| Crystal | Symmetry | System | Method | Result |
|---|---|---|---|---|
| In2Si2O7 | Fd-3m | +2% biaxial strain in the (001) plane, other dimensions held | DFT-HSE06 | theoretical minimum direct energy gap 3.873 eV; half-trace of the in-plane stress tensor (compression negative) 11.66 GPa |
| AgLi2AsI6 | R-3, #148 | at 2 gigapascals | GLLB-SC | theoretical minimum direct energy gap 3.153 eV |
| SiSSe | P21/c, #14 | uniaxially strained by +2% along [001] | HSE06+D3 | theoretical minimum direct energy gap 3.914 eV; median energy of optical transitions 7.780 eV; strain energy 1.413 meV atom⁻¹; uniaxial stress (tension positive) 0.905 GPa |
| Na2SnF6 | P-31m | - | LDA+U | theoretical minimum direct energy gap 4.850 eV |